First-principles data

- fluorinated wurtzite ZnO(10-10), with 11.9 F per nm², ligand transfer F* + SiCl(CH3)3 → Cl* + SiF(CH3)3, which hands Cl to a top Zn atom (originally bonded to 4 F and 1 O), 1.34 nm² cell: r2SCAN+rVV10 (remark: the surface is metastable, as it has a lower form) Bader charge of the reacting F at the TS -0.84 e, Bader charge of the reacting Si at the TS 2.92 e, Bader charge of the reacting Cl at the TS -0.65 e